Computed values

crystal & space group & system & theory & remark & ⁹¹Zr anisotropic hyperfine coupling constant b (A∥ = a + 2b) [MHz] \\
\hline
monoclinic ZrO2 & P2_1/c & Y–vacancy complex (Y_Zr–v_O), charge 0, spin 1/2, on the O site with 3 Zr at a mean 2.09 Å, about C1 symmetry, nucleus: Zr with 7 O at 2.06 to 2.27 Å, 3.4 Å from the atom with the most spin & r2SCAN on HSE06 geometries & hardly checked against measurements for such a metal; the orbital term is left out, and may be large; the isotropic part lacks core polarization; in a test radical the isotropic part was over 25% off the all-electron value & -0.42 \\
HfZrO4 & Pc & Mn substituting for Hf, polar orthorhombic phase, Hf and Zr in alternate (001) planes, charge -2, spin 5/2, about C1 symmetry, nucleus: Zr with 7 O at 2.06 to 2.26 Å, 3.43 Å from the atom with the most spin & DD-PBE0 on HSE06 geometries & hardly checked against measurements for such a metal; the isotropic part lacks core polarization & -0.17 \\